Compound & Space group & Theory & Result \\
\hline
ilmenite-type MnZnO$_3$ & - & r2SCAN+U shifted to the HSE06 gap & index of refraction at 589 nm for light polarized perpendicular to the c-axis 2.59; refractive index n$_c$ at 589 nm 2.48 \\
monoclinic SnBS$_3$ & P2$_1$/c & r2SCAN+rVV10 shifted to the HSE06 gap & refractive index n$_c$ at 589 nm 2.78; RI (589 nm, ⊥ bc plane) 3.00; index of refraction along b at a wavelength of 589 nm 3.19 \\